Computed values

crystal	space group	system	theory	remark	result
GeBi2Sb2Te7	P-3m1	As substituting for Te (next to 3 Sb), 1 in 21	PET-OMAD-S (machine-learned potential)	doubtful: it includes the strain energy of another functional's geometry	energy of substitution 0.45 eV
BaAlSnH	P3m1	(11-20) surface, 9.1 Å film	HSE	-	slab thickness d between the centres of the outermost atoms 9.228 Å; closest atom–atom distance 1.649 Å
Y3Sn4	Cmcm	-	r²SCAN	-	density of states within about 0.4 eV of the Fermi energy 0.359 states/eV per atom
cubic SnAlV₆	Pm3̄	-	LDA	-	magnetic moment 0.03 μ_B/atom
Sn₂Ti₂ZrS₁₀	-	substitutional As on the S site (next to 3 Ti) in a sheet, substituted fraction x = 1/30	HSE	-	calculated largest gap near EF 0.680 eV; calculated E_LUMO − E_HOMO 0.000 eV
rhombohedral TiZr₃Te₈	R3̄m	2D sheet, 1L	r2SCAN+SOC	doubtful: it includes the strain energy of another functional's geometry	heat of formation -0.96 eV atom⁻¹
monoclinic AgCd₃Pt	Cm	-	r²SCAN	-	heat of formation -0.20 eV atom⁻¹
monoclinic Si	P2₁/m	neutral interstitial He atom, relative to the pure elements, supercell of 36 atoms	PET-OMat-S (machine-learned potential)	-	E_f 0.17 eV
monoclinic AuInAs₂	C2/m	-	MACE-MPA-0 (machine-learned potential)	without LO-TO splitting	highest optical phonon frequency at Γ 203 cm^-1
monoclinic Au₃PdLu	Cm	-	GGA-PBEsol	-	heat of formation -0.64 eV atom⁻¹
rhombohedral Nb₂Ta₂Hf	R3̄m	(112̄0) surface, film 11.7 angstroms in thickness	GGA-PBEsol	-	surface energy γ 2.28 J/m2
orthorhombic AlGa₄AsP₄	Imm2	-	GFN1-xTB (tight binding)	-	atomic volume 22.5 A^3/atom
trigonal Ag₃LaSb₂	P3̄m1	(101̄0) surface, film 12.0 angstroms in thickness	mBEEF	doubtful	electron work function 4.27 eV
β-MgMoO4	C2/m	V substituting for Mo (site 2 of 2), 1 in 4	WC	-	net spin magnetisation per cell 1 μB; largest local magnetic moment (spin contribution) 0.423 μB
tetragonal Al₄PAs₃	P4̄m2	substitutional Ge on the P site, substituted fraction x = 1/4	r²SCAN	-	unit cell dimension a 3.977 Å; c 11.38 Å; average distance from the dopant site to its 4 nearest neighbors 2.470 Å; relative variation of the volume per atom 1.032 %
cubic TcCa₂LiH₆	Fm3̄m	neutral interstitial O atom, 40-atom supercell	HSE	-	calculated largest gap near EF 2.994 eV; calculated E_LUMO − E_HOMO 2.994 eV
Ru₂TiSi	-	slab cut parallel to the (110) plane, ca. 15 Å thick	HSE	-	calculated electronic band gap 0.00 eV
Zr3CuAl3Si2	P-62m	-	r²SCAN	-	heat of formation -0.68 eV atom⁻¹
orthorhombic Al₃Co₃Ru₃Zr₂Hf	Imm2	-	HISS	-	atomic volume 14.2 A^3/atom
rhombohedral CuK₃C₄N₄	R3c	neutral N-site vacancy (site 1 of 2), 24-atom supercell	HSE	-	calculated largest gap near EF 2.781 eV; calculated E_LUMO − E_HOMO 2.781 eV; net spin magnetisation per cell 3 μB; largest local magnetic moment (spin contribution) 1.704 μB
tetragonal YCaSe₂	P4/mmm	-	rMS-RPBEl	doubtful: it includes the strain energy of another functional's geometry	heat of formation -1.85 eV atom⁻¹
Pb2HfSnO6	R3	-	DD-PBE0	-	calculated largest gap near EF 4.333 eV; calculated E_LUMO − E_HOMO 4.333 eV
tetragonal In₈CuAgNi₂	P422	(110) surface, film 4.6 angstroms in thickness	HISS	-	electron work function 4.24 eV
Pb3Zn2Sn3S8	Cm	-	PET-MAD-S 1.6 (machine-learned potential)	-	heat of formation -0.63 eV atom⁻¹
CsCd4P3	P4/mmm	Sn substituting for P (4-fold site), 1 in 12	HSE12s	doubtful: the cells may be in different spin or electronic states, so their differences needn't come from the stated change	calculated largest gap near EF 0.580 eV
orthorhombic TaTlSe₃	Pnma	(001) surface, film 7.4 angstroms in thickness	r²SCAN	-	calculated electronic band gap 0.61 eV
Nb3Ni	Pm-3n	Co substituting for Ni, 1 in 8	HISS	-	density of states within about 0.4 eV of the Fermi energy 0.708 states/eV per atom
cubic Mo₄HfSc	F4̄3m	-	LDA	-	density of states within about 0.4 eV of the Fermi energy 0.833 states/eV per atom
hexagonal Mo₂TaCN₂	P6̄m2	(112̄0) surface, film 4.3 angstroms in thickness	GAM	doubtful: it includes the strain energy of another functional's geometry	surface energy γ 2.61 J/m2
triclinic AlGa₃InP₅	P1	neutral In-site vacancy, 40-atom supercell	r2SCAN+SOC	-	calculated largest gap near EF 0.829 eV; calculated E_LUMO − E_HOMO 0.000 eV
orthorhombic Au₃Ba₂Ge	Pmm2	-	r²SCAN	-	heat of formation -0.74 eV atom⁻¹
Sr2CdO3	P-3m1	-	SCAN+rVV10	-	calculated Eg^dir 2.866 eV